[r2SCAN meta-GGA] VTa4TiC6 (P-3m1): density ρ = 11.66 g/cm^3, average nearest-neighbor distance = 2.188 Å, cell parameter a = 3.116 Å, c-axis length = 15.15 Å, average of the 6 shortest interatomic distances from the Ti site = 2.193 Å
[r2SCAN meta-GGA] TiRuO₃ (No. 148): density ρ = 6.297 g/cm^3, average nearest-neighbor distance = 1.991 Å, cell parameter a = 5.265 Å, c-axis length = 12.98 Å, average of the 6 shortest interatomic distances from the Ru site = 2.084 Å
[r2SCAN meta-GGA] CuSnAsSe (No. 160): density ρ = 5.731 g/cm^3, average nearest-neighbor distance = 2.446 Å, cell parameter a = 4.105 Å, c-axis length = 20.03 Å, average of the 4 shortest interatomic distances from the Sn site = 2.625 Å
[GGA-PBEsol] CsCl-type InLa (Pm-3m): density ρ = 7.131 g/cm^3, average nearest-neighbor distance = 3.373 Å, cell parameter a = 3.895 Å, average of the 8 shortest interatomic distances from the In site = 3.373 Å; vs expt.: a = 3.985 Å (CsCl type, 298 K)
[r2SCAN meta-GGA] Mg3Hf2ZrPd6 (Immm): density ρ = 9.393 g/cm^3, average nearest-neighbor distance = 2.798 Å, cell parameter a = 4.580 Å, b = 6.500 Å, c-axis length = 13.77 Å, average of the 8 shortest interatomic distances from the Hf site = 2.800 Å
[GGA-PBEsol] Ag₃RhCu₆ (No. 6): density ρ = 10.07 g/cm^3, average nearest-neighbor distance = 2.551 Å, cell parameter a = 4.680 Å, b = 2.672 Å, c-axis length = 10.76 Å, angle β between the conventional lattice vectors a and c = 98.31 degrees
[HSE06 hybrid DFT] NaIrS₂ (No. 156): density ρ = 5.976 g/cm^3, average nearest-neighbor distance = 2.469 Å, cell parameter a = 3.646 Å, c-axis length = 6.743 Å, mean first-shell distance at the Na site = 2.690 Å
[r2SCAN meta-GGA] CdTaN2 (P4/mmm): density ρ = 11.41 g/cm^3, average nearest-neighbor distance = 2.265 Å, cell parameter a = 3.212 Å, c-axis length = 4.530 Å, average of the 6 shortest interatomic distances from the Cd site = 2.269 Å